First-principles data

1. Ir4Mn (space group I4/m), (001) surface, 7.6 Å film: HSE06 (remark: not the ground state) vacuum work function 5.07 eV
2. C4NbSi2W (space group P3m1), (11-20) surface, 7.8 Å film: HISS vacuum work function 4.16 eV
3. Au3Cu (space group Pmmn), (100) surface, 11.6 Å film: r2SCAN vacuum work function 5.10 eV
4. HgSb2, (110) film, about 10 Å thick: TM vacuum work function 4.31 eV